DFT results

Calculations on orthorhombic BiIn₆Ti₁₅As₂ (Fmmm, no. 69) with r2SCAN+rVV10 yield a DOS within ~0.4 eV of EF of 0.794 states/eV per atom. Calculations on monoclinic AlAu₃Pd (C2/m, no. 12) with r²SCAN yield a length of lattice vector a of 12.04 angstrom, a b of 2.938 angstrom and a c lattice constant of 9.367 angstrom. With GGA-PBEsol, we obtain for a tetragonal Ga₂Au₂Y(100) slab (P4/nmm, no. 129) (d_slab = 4.3 Å) a calculated band gap Eg of 0.00 eV. Calculations on a tetragonal Au₅Hf₃(110) slab (P4/mmm, no. 123) (d_slab = 4.9 Å) with LDA yield a work function Φ of 4.25 eV. With r2SCAN+SOC, we obtain for a neutral missing Pd atom (12-fold site) in tetragonal Pd₅La₂Ge₂ (P4/mmm, no. 123) (calculated in a cell of 36 atoms) a DOS within ~0.4 eV of EF of 0.445 states/eV per atom. With PET-OMAD-S (machine-learned potential), we obtain for an anticotunnite magnesium silicide(001) slab (d_slab = 16.0 Å) a γ_surf of 0.86 J/m². With r²SCAN, we obtain for a neutral F interstitial defect in trigonal Ti₂ZrBa₃O₉ (P3̄m1, no. 164) (calculated in a cell of 30 atoms) a largest atomic shift in the host crystal of 0.275 angstrom. Calculations on a monoclinic Al₃Ga₂InP₆(100) slab (C2, no. 5) (d_slab = 17.6 Å) with WC yield a conduction band minimum below the vacuum level of 4.40 eV. Calculations on an orthorhombic YB(100) slab (Cmcm, no. 63) (d_slab = 8.8 Å) with HSE yield a work function Φ of 3.78 eV. With BEEF-vdW, we obtain for tetragonal Al₃CuTi₄ (P4/mmm, no. 123) a DOS within ~0.4 eV of EF of 0.921 states/eV per atom. Calculations on monoclinic Al₄Cu₃Ag₂Ti (Cm, no. 8) with GGA-PBEsol yield a DOS within ~0.4 eV of EF of 0.515 states/eV per atom. Calculations on a substitutional Mg impurity at the Ca site in tetragonal Pd₆NbCa (P4/mmm, no. 123) (sublattice concentration 1/4) with r2SCAN+SOC yield an energy of substitution of 0.15 eV. With GGA-PBEsol, we obtain for a substitutional Sb impurity at the Mo site (8-fold site) in a sheet of MoSTe (sublattice concentration 1/12) an ionisation energy of 5.07 eV. With r²SCAN, we obtain for a neutral missing Te atom (3-fold site) in monoclinic ZrLaTe₃ (C2/m, no. 12) (calculated in a cell of 30 atoms) a mean radial displacement of the defect's first coordination shell (positive outward) of 0.063 angstrom and a largest atomic shift in the host crystal of 0.197 angstrom. With PET-OMat-S (machine-learned potential), we obtain for tetragonal GaAuCa₂ (P4/mmm, no. 123) a ΔEf of -0.63 eV/atom. Calculations on monoclinic ordered In₀.₂₅Ga₀.₇₅P₀.₇₅Sb₀.₂₅ (Cm, no. 8) with HSE yield a calculated band gap Eg of 0.35 eV.